{"compound": "AgBr", "space_group": "F-43m, cubic", "method": "at 0 K, r2SCAN", "largest linear electro-optic coefficient at constant strain [pm/V]": 4.17, "maximum n³r (clamped) [pm/V]": 33.1, "clamped n³r/ε in the optimal direction (ε parallel to the applied field) [pm/V]": 5.20}
{"compound": "Na2CaZrO4", "space_group": "P1, triclinic", "method": "at 0 K, r2SCAN", "largest linear electro-optic coefficient at constant strain [pm/V]": 38.11, "constant-strain EO figure of merit n³r in the most favorable direction [pm/V]": 254.7, "maximum clamped n³r/ε (ε along the applied field) [pm/V]": 5.50}
{"compound": "orthorhombic GeS", "space_group": "Pnma, orthorhombic", "method": "at 0 K, the Pockels tensor", "largest linear electro-optic coefficient at constant strain [pm/V]": 0.00, "maximum clamped n³r/ε (ε along the applied field) [pm/V]": 0.00, "constant-strain EO figure of merit n³r in the most favorable direction [pm/V]": 0.0}
{"compound": "Ag2HgI4", "space_group": "I-42m, tetragonal", "method": "at 0 K, r2SCAN", "largest linear electro-optic coefficient at constant strain [pm/V]": 12.55, "constant-strain EO figure of merit n³r in the most favorable direction [pm/V]": 136.7, "maximum clamped n³r/ε (ε along the applied field) [pm/V]": 17.23}
{"compound": "KBiTi2O6", "space_group": "P4mm", "method": "at 0 K, PBEsol", "largest linear electro-optic coefficient at constant strain [pm/V]": 41.44, "maximum n³r (clamped) [pm/V]": 590.7, "maximum clamped n³r/ε (ε along the applied field) [pm/V]": 13.71}
{"compound": "Na2SiO3", "space_group": "Cmc2_1, orthorhombic", "method": "at 0 K, r2SCAN", "largest linear electro-optic coefficient at constant strain [pm/V]": 0.40, "maximum clamped n³r/ε (ε along the applied field) [pm/V]": 0.23, "constant-strain EO figure of merit n³r in the most favorable direction [pm/V]": 1.4}
{"compound": "CsInSbBr7", "space_group": "Cm, monoclinic", "method": "at 0 K, r2SCAN+rVV10", "largest linear electro-optic coefficient at constant strain [pm/V]": 8.92, "maximum n³r (clamped) [pm/V]": 59.1, "clamped n³r/ε in the optimal direction (ε parallel to the applied field) [pm/V]": 7.59}
{"compound": "NaHSe", "space_group": "R3m, rhombohedral", "method": "at 0 K, r2SCAN", "largest linear electro-optic coefficient at constant strain [pm/V]": 3.58, "maximum n³r (clamped) [pm/V]": 23.9, "clamped n³r/ε in the optimal direction (ε parallel to the applied field) [pm/V]": 3.35}
{"compound": "K2Nb2WO9", "space_group": "P3m1, trigonal", "method": "at 0 K, r2SCAN", "largest linear electro-optic coefficient at constant strain [pm/V]": 43.26, "constant-strain EO figure of merit n³r in the most favorable direction [pm/V]": 470.4, "maximum clamped n³r/ε (ε along the applied field) [pm/V]": 16.81}
{"compound": "RbAsH2", "space_group": "Pc, monoclinic", "method": "at 0 K, r2SCAN", "largest linear electro-optic coefficient at constant strain [pm/V]": 12.05, "maximum n³r (clamped) [pm/V]": 87.8, "clamped n³r/ε in the optimal direction (ε parallel to the applied field) [pm/V]": 6.69}
{"compound": "Ba3ZrTi2O9", "space_group": "Cm, monoclinic", "method": "at 0 K, r2SCAN", "largest linear electro-optic coefficient at constant strain [pm/V]": 66.59, "maximum n³r (clamped) [pm/V]": 789.7, "maximum clamped n³r/ε (ε along the applied field) [pm/V]": 7.90}
{"compound": "Sr3Bi2O3Te3", "space_group": "R3m, rhombohedral", "method": "at 0 K, r2SCAN+rVV10", "largest linear electro-optic coefficient at constant strain [pm/V]": 18.42, "maximum n³r (clamped) [pm/V]": 398.5, "clamped n³r/ε in the optimal direction (ε parallel to the applied field) [pm/V]": 26.50}
{"compound": "RbAg3Nb4O12", "space_group": "Cm, monoclinic", "method": "at 0 K, r2SCAN", "largest linear electro-optic coefficient at constant strain [pm/V]": 8.34, "maximum clamped n³r/ε (ε along the applied field) [pm/V]": 3.33, "constant-strain EO figure of merit n³r in the most favorable direction [pm/V]": 81.0}
{"compound": "SrCdSiS4", "space_group": "Ama2, orthorhombic", "method": "at 0 K, r2SCAN+rVV10", "largest linear electro-optic coefficient at constant strain [pm/V]": 2.04, "constant-strain EO figure of merit n³r in the most favorable direction [pm/V]": 21.6, "maximum clamped n³r/ε (ε along the applied field) [pm/V]": 2.41}
{"compound": "AgAu3O6", "space_group": "Pc, monoclinic", "method": "at 0 K, r2SCAN+rVV10", "largest linear electro-optic coefficient at constant strain [pm/V]": 4.63, "maximum n³r (clamped) [pm/V]": 85.8, "clamped n³r/ε in the optimal direction (ε parallel to the applied field) [pm/V]": 11.43}
{"compound": "LaBiS2Cl2", "space_group": "Pmn2_1, orthorhombic", "method": "at 0 K, r2SCAN", "largest linear electro-optic coefficient at constant strain [pm/V]": 5.85, "constant-strain EO figure of merit n³r in the most favorable direction [pm/V]": 68.8, "maximum clamped n³r/ε (ε along the applied field) [pm/V]": 6.73}